First-principles data

a-HfO2 functionalized with OH at 6.7 groups/nm², surface Hf atom (bonded to 6 O, and to F of the adsorbate; 3.3 Å below the adsorbate-free surface's top heavy atom) beside intact adsorbed SiMe3F, adsorption density 0.84 nm⁻² | HSE06 ΔSCF on r²SCAN+rVV10 geometries (remark: its lab check passed, but had no case like this; one small patch, and a learned potential made the glass; its calibration, in a metal, may not carry over; less sure for a transition metal in a compound) | EB(Hf 4f7/2) (adsorbate-free surface E_vac = 0, calibrated to one experimental line) 20.84 eV